DFT results

| Crystal | Space group | Case | Theory | Result |
|---|---|---|---|---|
| rhombohedral Tl2SrO2 | R-3m, No. 166 | - | derived from HSE06, and from the study of doping limits (r²SCAN+rVV10, against HSE06's band edges) | energy span from the hole-doping limit to the electron-doping limit 1.85 eV |
| monoclinic Na2MgHfTe4 | P2/m, No. 10 | - | HSE06 hybrid DFT | calculated smallest direct gap 0.89 eV; calculated band-gap energy (incl. SOC) 0.58 eV |
| trigonal Zn3Se2S | P3m1, No. 156 | Li substitutional on Zn | the study of a defect (r²SCAN+rVV10, against HSE06's band edges) | defect formation energy E_f (E_F at midgap, most favorable chemical potentials) -0.30 eV |
| rhombohedral Ti14W4B4C17 | R-3m, No. 166 | - | r2SCAN meta-GGA | volume per atom 9.8 Å3/atom |